Calculated properties

Calculations on RhPd2In3 [P4/mmm] with PET-MAD-S 1.6 (machine-learned potential) yield a bulk modulus of 121 GPa.
Calculations on RbCdAlBr6 [P312] with DFT (PBEsol) yield a bulk modulus of 15 GPa.
Calculations on K2TeCl4 [I4/mmm] with DFT (PBEsol) yield a bulk modulus of 12 GPa.
Calculations on Na2SnF6 [P-31m] with PET-MAD-S 1.6 (machine-learned potential) yield a bulk modulus of 49 GPa.